Calculated properties

CrRu2ZnN (P4/mmm, #123) | GAM | formation energy from the elements 0.14 eV/atom
FeHfF6 (R-3) | HSE06 hybrid DFT | magnetic moment per atom 0.50 μ_B/atom